Simulation summary

According to r2SCAN, an O atom (bonded to 2 In, 1 Ga and 1 Zn; 2.67 Å from the defect) at interstitial H (charge -1; as H on metal; nearest metals Zn at 1.7 Å, Zn at 1.8 Å, In at 2.2 Å, Zn at 2.5 Å and In at 3.2 Å) in amorphous InGaZnO4 (remark: such values missed their lab check; a learned potential made the glass; usually not the lowest form at this charge) has a C_Q(¹⁷O) of 1.60 MHz and a quadrupolar asymmetry of 0.23.